Simulation summary

1. Ru(0001) (clean surface), reaction HexSH → C6H13S* + H* (by S-H scission; HexSH = hexanethiol), 1.01 nm² supercell: optB88-vdW//r2SCAN+rVV10 (remark: r2SCAN+rVV10 missed its lab check on barriers; a lower path may exist) ETS − EIS, with the adsorbed state as initial state (IS) 0.19 eV, apparent barrier (transition state vs. separated reactants) -1.77 eV
2. gas-phase dissociation Ir(dmae)⁺ → Ir + dmae⁺ (rearranged), dmae: 2-dimethylaminoethoxo: ωB97M-V//ωB97X-D3(BJ) (remark: not checked against measurements) dissociation energy at 0 K 2.11 eV
3. O interstitial in amorphous InGaZnO4, at a site where it rests at charge 0 as a peroxide ion, with O bonded to Ga at 2.05 Å, and O bonded to In at 2.15 Å, In at 2.21 Å, In at 2.65 Å: DFT-HSE06 (remark: a learned potential made the glass; not checked against measurements, and a related check on crystals missed; a single hole may be bound too weakly; one site in one model) acceptor level (-1/0) below Ec 0.44 eV, double acceptor level (-2/-1) below Ec 1.04 eV, acceptor level (-1/0) above Ev 2.03 eV, double acceptor level (-2/-1) above Ev 1.44 eV
4. RhLaAs (#109), DFT-r2SCAN optimised crystal structure: DFT-HSE06 (ρ₀λ)_a, constant mean free path 18.6 ×10⁻¹⁶ Ω m², c-axis ρ₀λ figure of merit in the constant-mean-free-path approximation 34.1 ×10⁻¹⁶ Ω m², resistivity-mean free path product ρλ in the constant-λ approximation (from the orientationally averaged conductivity) 22.0 ×10⁻¹⁶ Ω m²
5. amorphous 2:2:1 indium-gallium-zinc oxide, Ga atom (with a share of the trapped electrons; neighbours O at 1.87, 1.89 and 1.94 Å; nearest metal In at 2.65 Å; 4.68 Å from the defect) at interstitial H (charge -1; as a hydroxyl; nearest metals Ga at 2.3 Å, In at 2.5 Å, In at 2.7 Å, In at 2.9 Å and Zn at 3.2 Å): DFT-r2SCAN (remark: a learned potential made the glass; metals trap two of the electrons, and in HSE06 such forms are almost never as stable as charge +1) defect-induced increase in the s-electron population of the atom's sphere 0.09
6. InPt5As (#123), DFT-r2SCAN optimised crystal structure: LAK + Boltzmann transport with a constant mean free path (remark: the same calculation in r2SCAN missed its lab check; a component's sign depends on the scattering that is assumed) ordinary Hall effect (OHE) coefficient in a weak a-axis magnetic field at 295 K (negative for electrons) -2.29 ×10⁻¹⁰ m³/C, low-field ordinary RH (295 K, H ∥ c) 12.3 ×10⁻¹⁰ m³/C, ordinary Hall effect (OHE) coefficient averaged over orientations at 295 K (weak field, negative for electrons) 2.57 ×10⁻¹⁰ m³/C
7. the gas-phase ion-pair formation e⁻ + GaMe(SMe) → Ga(SMe)⁺ + CH3⁻ + e⁻: r2SCAN-D4//ωB97X-D3(BJ) (remark: not checked against measurements) 0 K thermochemical threshold energy 9.61 eV
8. clean GaAs(110) slab, O atom (in O2; bonded to O, and to As and Ga of the surface) of reacted O3 (split into O2 (on As and Ga) and O (on Ga)), adsorbate coverage of 0.74 per nm²: r2SCAN ΔSCF on r2SCAN+rVV10 geometries (remark: not checked against measurements; other products may be lower; less sure, as electrons probably drifted into a level that the hole pulls down) core-level O 1s binding-energy shift (relative to O bonded to 2 O in gaseous O3) -9.70 eV, final-state (screening) part of the O 1s shift (relative to O bonded to 2 O in gaseous O3) -4.52 eV
9. ordered In0.125Al0.875N (#8), Ru atom occupying an In lattice site, ordered alloy: DD-RSH-CAM nearest-neighbour Ru–N distance, charge state 0 2.00 Å, distance of the Ru atom from the lattice site, charge 0 0.13 Å, nearest-neighbour Ru–N distance, charge state -1 2.07 Å, distance of the Ru atom from the lattice site, charge -1 0.18 Å, nearest-neighbour Ru–N distance, charge state -2 2.15 Å, distance of the Ru atom from the lattice site, charge -2 0.24 Å
10. cyclo-C(CH2CH3)CH2CH2CH2CH2CH adsorbed on Mo(111): rev-vdW-DF2 nearest surface Mo distance from adsorbate C 2.30 Å, nearest surface Mo distance from adsorbate H 1.98 Å, longest carbon-carbon bond length in the adsorbate 1.53 Å, length of the C–H bond in the adsorbed state 1.17 Å
11. electron-induced dipolar dissociation of gaseous GaF2I into F⁻ and GaFI⁺: PBE0-D3(BJ)//ωB97X-D3(BJ) (remark: not checked against measurements) 0 K thermochemical threshold energy 9.84 eV
12. amorphous In-Ga mixed oxide with a molar In-to-Ga ratio of 1:2, Ga atom (bonded to 4 O; 3.42 Å from the defect) at an O vacancy holding one H (charge -1; as H on metal; the missing O was bonded to 2 In and 1 Ga; nearest metals Ga at 1.5 Å, In at 2.0 Å, In at 2.4 Å, Ga at 3.0 Å and Ga at 3.4 Å): HSE06 on r2SCAN geometries (remark: such values missed their lab check; a learned potential made the glass; metals trap two of the electrons, and in HSE06 such forms are almost never as stable as charge +1) ⁷¹Ga C_Q -19.9 MHz
13. oxygen vacancy in 3:1:2 amorphous In-Ga-Zn oxide (In:Ga:Zn cation ratio), 168-atom model no. 1: DFT-r2SCAN (remark: a learned potential made the glass; not checked against measurements; corrected for the glass's own relaxation) migration energy for long-range transport measured from the global-minimum site, charge state +2 1.42 eV
14. amorphous In-Ga oxide (In:Ga = 1:1), O atom (bonded to 2 In and 1 Ga; 3.77 Å from the defect) at an O vacancy (charge 0; the missing O was bonded to 1 In and 2 Ga; nearest metals Ga at 1.6 Å, In at 2.2 Å, Ga at 3.1 Å, Ga at 3.7 Å and In at 3.8 Å): LAK on r2SCAN geometries (remark: such values missed their lab check; a learned potential made the glass) ¹⁷O QCC (C_Q) 4.39 MHz
15. gaseous GaFI2, name: fluorodiiodogallium: ωB97M-V//ωB97X-D3(BJ) (remark: not checked against measurements; probably a little low, as the bonds to iodine come out too short) EA_v 0.76 eV, VDE of the anion 3.09 eV
16. gas-phase reaction WCp2H2 → WCp2 + H2: r2SCAN-D4//PBE0-D3(BJ) (remark: not checked against measurements; spin-orbit coupling is treated only roughly) ΔrH(298 K) 175.7 kJ mol⁻¹
17. gas-phase dissociation TeH(NMe2)⁻ (in loosely held pieces) → Te(NMe2) + H⁻: ωB97M-V//ωB97X-D3(BJ) (remark: not checked against measurements) dissociation energy at 0 K 2.43 eV
18. *Al(CH3)Br2 → *Al(CH3)Br + *Br on Al3Ti(110) (Al-terminated): RPBE//rev-vdW-DF2 (remark: this method puts whole depositions too far uphill) ΔrE for separately adsorbed species 0.05 eV
19. reaction of Br2 with GaCl2(SbH2)(H2O) in water to give SbH2Br and GaBrCl2(H2O), in pure water, 1 M undissociated molecules, continuum solvation only: ωB97M-V/SMD//B3LYP-D4 (remark: checked against only a few measurements) Gibbs free energy of reaction at 25 °C -241.9 kJ mol⁻¹, ΔrE (electronic) -241.6 kJ mol⁻¹
20. gas-phase dissociative electron attachment e⁻ + Ge(OH)(dmamp) → Ge(dmamp)⁻ (rearranged) + OH, dmamp: 1-dimethylamino-2-methyl-2-propoxo: ωB97M-V//ωB97X-D3(BJ) (remark: not checked against measurements) 0 K thermochemical threshold energy 4.34 eV
21. α-cristobalite SiO2(101) with 4.9 single silanols per nm², C atom (in a molecule with no bond to the surface; bonded to O and 2 C; one of 2 alike) of intact adsorbed 2,2,6,6-tetramethyl-3,5-heptanedione (enol), coverage 0.61 per nm²: HSE06 ΔSCF on r2SCAN+rVV10 geometries (remark: its lab check passed, but had no case like this) BE(C 1s) relative to E_vac of the surface prior to adsorption (single-line experimental calibration) 292.87 eV
22. alpha-SnO, Pd at an interstitial site: r2SCAN+rVV10 with HSE06 band edges (remark: a lower state may be missing; a further charge may be stable; this method missed its lab check) only stable charge state 0.00 e
23. a-Si3N4 with 4.3 NH2/nm² and 4.3 NH/nm², reaction C2F3O2* + H* → CHF3 + CO2* at a full inhibitor layer of CF3COOH (bound by CF3COOH + NH2* → C2O2F3* + NH3; 3.4 per nm²), 1.16 nm² supercell: transition-state theory on optB88-vdW//r2SCAN+rVV10 (remark: r2SCAN+rVV10 missed its lab check on layers' densities and losses; its edge-sharing tetrahedra may be unusually reactive; one patch of a glass that a learned potential made; the slab has a lower form) Arrhenius activation energy for the forward reaction (250 °C) 2.66 eV, base-10 logarithm of the forward rate constant in s⁻¹ at 250 °C -11.9, log10 of the backward rate constant (s⁻¹) at 250 °C -16.3, Arrhenius activation energy for desorption of the gaseous product at 250 °C 0.42 eV, lg(k_des/s⁻¹) for gaseous product desorption, T = 250 °C 11.3
24. gas-phase reaction Zr(CH3O)(MeCp)2(CH3) → Zr(MeCp)2(CH3) + CH3O: a collision-limit estimate on ωB97M-V//PBE0-D3(BJ) with Lindemann falloff (remark: not checked against measurements) log10 of the upper-bound first-order rate constant (s⁻¹) at 300 °C under 100 Pa of N2 -18.8